| formula | symmetry | system | experiment | functional | remark | result |
|---|---|---|---|---|---|---|
| Mg2Zn3S2Se3 | Imm2 | -1% (010) biaxial strain | - | HSE | - | computed Eg (direct) 2.978 eV; hole conductivity effective mass (directional harmonic mean) 0.542 mₑ; ΔE vs. the undeformed cell 1.596 meV atom⁻¹; average in-plane stress (tensile positive) -1.116 GPa |
| CdZnS2 | P-4m2 | +1.6% (110) biaxial strain | - | HSE06@PBE | - | computed Eg (direct) 2.377 eV |
| Ge2Sb2Se5 | Cm | +0.5% uniaxial strain parallel to [100] | - | evGW0@r2SCAN | doubtful: the gap is so narrow that the bands may be crossed or inverted | computed Eg (direct) 0.132 eV |
| La6SiC2I6 | C2/m | on the lattice of Y6SiC2I6 | - | r2SCAN+D3(BJ) | - | computed Eg (direct) 0.246 eV |
| tetradymite-type Bi2SeTe2 | R-3m | - | band gap = 0.3 eV (n-type) | rVV10 | doubtful: the gap is so narrow that the bands may be crossed or inverted | computed Eg (direct) 0.067 eV |
| Ca3LaNP2 | Immm | - | - | HSEsol | - | computed Eg (direct) 1.449 eV |
| CO2 | Pnma | - | - | r2SCAN0 | - | computed Eg (direct) 9.564 eV |
| SrAuSeF | P4/nmm | - | - | HSE | - | computed Eg (direct) 1.184 eV; hole conductivity effective mass (directional harmonic mean) 0.609 mₑ |
| Lu2TaNbO8 | P2 | - | - | GGA-PBEsol | - | computed Eg (direct) 3.672 eV |
| Mg3MoN4 | Pmn21 | +1.5% (010) biaxial strain | - | GLLB-SC | - | computed Eg (direct) 5.074 eV |
| CdZrSi2O7 | C2 | -4.5% uniaxial strain along [100] | - | GW (G0W0@HSE06) | - | computed Eg (direct) 6.576 eV |
| Rb2AgRhF6 | Fm-3m | - | - | HSE | - | computed Eg (direct) 3.858 eV |